DFT results

| Formula | Symmetry | Method | Remark | Largest atomic moment [μB] | Magnetisation [T] | Size of the spin polarisation at Fermi level [%] | Lead of parallel spins over the best other order [meV per magnetic atom] |
|---|---|---|---|---|---|---|---|
| AuNi₂ | P2/c | DFT-r2SCAN | the magnetic order is undecided | 0.85 | 0.44 | 62 | 0.0 |